crystal & symmetry & case & theory & remark & result & observed \\
\hline
BiS$_3$ & No. 160 & - & PBE+D4 & - & density of states N(E) averaged over approximately E$_F$ ± 0.2 eV 0.547 states/eV per atom; Fermi velocity averaged over the Fermi surface 3.958 10⁵ m/s & - \\
GaVS$_2$Se$_2$ & No. 6 & +2.4% [001]/[010] shear strain & DFT (LDA) & - & density of states N(E) averaged over approximately E$_F$ ± 0.2 eV 0.515 states/eV per atom & - \\
FeCoPd$_2$ & No. 47 & - & DFT (r2SCAN) & - & density of states N(E) averaged over approximately E$_F$ ± 0.2 eV 0.669 states/eV per atom; Fermi velocity averaged over the Fermi surface 4.113 10⁵ m/s; spin polarization near E$_F$ -60.95 %; largest on-site spin moment 3.218 μB & - \\
C40 VSi2 & P6422 & -4.5% uniaxial strain along [11-20] & DFT (r2SCAN) & - & density of states N(E) averaged over approximately E$_F$ ± 0.2 eV 0.555 states/eV per atom & - \\
PdNi & No. 166 & - & PW91 & - & density of states N(E) averaged over approximately E$_F$ ± 0.2 eV 1.554 states/eV per atom; Fermi velocity averaged over the Fermi surface 2.917 10⁵ m/s; spin polarization near E$_F$ -78.88 %; largest on-site spin moment 0.805 μB & - \\
Mg$_6$LuHf & No. 187 & - & r2SCAN+rVV10 & - & density of states N(E) averaged over approximately E$_F$ ± 0.2 eV 0.561 states/eV per atom & - \\
MnFeCoPt & No. 38 & - & DFT-PBE & - & density of states N(E) averaged over approximately E$_F$ ± 0.2 eV 0.781 states/eV per atom; spin polarization near E$_F$ -51.75 %; largest on-site spin moment 3.440 μB & - \\
TaTiAl6 & P-6m2 & - & RPBE & - & density of states N(E) averaged over approximately E$_F$ ± 0.2 eV 0.599 states/eV per atom & - \\
LuInAl2As4 & P4/mmm & - & DFT-PBE & - & density of states N(E) averaged over approximately E$_F$ ± 0.2 eV 0.328 states/eV per atom & - \\
Cr$_2$HF & No. 115 & - & DFT-PBE & not the ground state & density of states N(E) averaged over approximately E$_F$ ± 0.2 eV 1.158 states/eV per atom; Fermi velocity averaged over the Fermi surface 1.523 10⁵ m/s; spin polarization near E$_F$ 66.37 % & - \\
CaZn$_2$ & No. 191 & ε$_{biax}$ = -2% in the (0001) plane & PBE+D3(BJ) & - & density of states N(E) averaged over approximately E$_F$ ± 0.2 eV 0.658 states/eV per atom; Fermi velocity averaged over the Fermi surface 6.645 10⁵ m/s & - \\
palladium disulfide (PdS$_2$) & No. 141 & - & DFT-PBE & - & density of states N(E) averaged over approximately E$_F$ ± 0.2 eV 0.738 states/eV per atom & - \\
manganese arsenide (MnAs) & No. 62 & (001) in-plane biaxial strain of -1.5%, no out-of-plane cell relaxation & DFT (LDA) & - & density of states N(E) averaged over approximately E$_F$ ± 0.2 eV 0.532 states/eV per atom; spin polarization near E$_F$ -31.77 %; largest on-site spin moment 1.817 μB & unstrained MnAs (NiAs type, P63/mmc): ordered moment = 3.5 μB (powder, for Mn, 130 K, magnetic form factor extrapolated to zero scattering vector, neutron diffraction) \\
ordered Hf$_{0.6}$Zr$_{0.4}$N & No. 71 & -4.5% [010] uniaxial strain, lateral dimensions fixed & DFT-PBEsol & - & density of states N(E) averaged over approximately E$_F$ ± 0.2 eV 0.283 states/eV per atom; E$_{strained}$ − E$_{unstrained}$ 54.48 meV/atom; applied uniaxial stress (σ > 0 for tension) -36.84 GPa & - \\
CrB-type zirconium monosilicide & - & ε$_{biax}$ = -2.25% in the (010) plane & DFT-PBE & - & density of states N(E) averaged over approximately E$_F$ ± 0.2 eV 0.274 states/eV per atom; E$_{strained}$ − E$_{unstrained}$ 19.58 meV/atom; mean in-plane stress (negative in compression) -8.222 GPa & - \\
MnFePtNi & No. 47 & ε$_{biax}$ = +3% in the (010) plane & DFT-PBEsol & not the ground state & density of states N(E) averaged over approximately E$_F$ ± 0.2 eV 1.281 states/eV per atom; Fermi velocity averaged over the Fermi surface 2.767 10⁵ m/s; spin polarization near E$_F$ 26.87 %; largest on-site spin moment 2.757 μB; mean in-plane stress (negative in compression) 6.563 GPa & - \\